First-principles data

Crystal, Symmetry, System, Functional, Result
HfZr3O8, P1, -4.5% biaxial strain in the (001) plane, HSE06@PBE, theoretical min. direct gap 6.100 eV
NbWSSe3, "P3m1, #156", (0001) in-plane biaxial strain of +2%, r²SCAN+D3(BJ), unit cell dimension a 3.414 angstrom; c 12.66 angstrom; density 7.092 g/cm³; avg. NN distance rNN 2.535 angstrom; minimum first-shell distance around Nb 2.473 angstrom; maximum first-shell bond length around niobium 2.604 angstrom